{"formula": "amorphous InGaZnO4 of low density (5.24 g/cm³)", "case": "Zn atom (bonded to 4 O; 3.06 Å from the defect) at an O vacancy holding one H (charge -1; as H on metal; the missing O was bonded to 2 Ga and 1 Zn; nearest metals Ga at 1.8 Å, Ga at 1.9 Å, Zn at 2.4 Å, Zn at 3.1 Å and Zn at 3.3 Å)", "xc": "r2SCAN", "remark": "such values missed their lab check; a learned potential made the glass; metals trap two of the electrons, and in HSE06 such forms are almost never as stable as charge +1", "quadrupole coupling C_Q of ⁶⁷Zn [MHz]": 14.8, "field-gradient asymmetry η": 0.88}